Computed values

According to transition-state theory on optB88-vdW//r2SCAN+rVV10, the reaction Hf(NMe2)4 → HfC8H24N4(H)* (in which the surface's O-H bond parts, with what it took from the surface in brackets; Hf(NMe2)4 = tetrakis(dimethylamido)hafnium) at a full inhibitor layer of 1-hexyne (bound by BuCCH + OH* → C6H9* + H2O; 5.0 per nm²) on amorphous HfO2 with 6.7 OH per nm² (1.19 nm² cell, gas at 10 Pa) (remark: not checked against measurements; a higher saddle may lie on the way; a product has no bond to the surface, and might desorb; an unconfirmed saddle; one patch of a glass that a learned potential made; the inhibitors move aside, over an unknown barrier; the product can fall back, so it assumes a further step that takes 1 s; with estimated vibrations) has a log10 of the net turnover frequency in s⁻¹ at 150 °C, neglecting competing reactions of -41.6, a log10 of the net turnover frequency in s⁻¹ at 250 °C, neglecting competing reactions of -37.7 and a log10 of the net turnover frequency in s⁻¹ at 350 °C, neglecting competing reactions of -35.0.
According to transition-state theory on r2SCAN+rVV10, the reaction O-H* + Ru(EtCp)2 → O-Ru(EtCp)* + EtCpH (Ru(EtCp)2 = bis(ethylcyclopentadienyl)ruthenium) at a full inhibitor layer of aniline (bound by aniline + OH* → C6H6N* + H2O; 3.3 per nm²) on hydroxylated hexagonal La2O3(0001), with 10.0 OH per nm² (1.20 nm² cell, gas at 10 Pa) (remark: not checked against measurements; from a constrained structure, not a true saddle; the final products' energy is unknown; the slab has a lower form; the surface has many forms, and lower ones may exist; with estimated vibrations) has a log10 of the net turnover frequency in s⁻¹ at 150 °C, neglecting competing reactions of -60.4, a log10 of the net turnover frequency in s⁻¹ at 250 °C, neglecting competing reactions of -49.2 and a log10 of the net turnover frequency in s⁻¹ at 350 °C, neglecting competing reactions of -41.5.